Hf2Co (I4/mcm, no. 140) by HSE06 hybrid DFT -> average volume per atom 17.9 Å^3/atom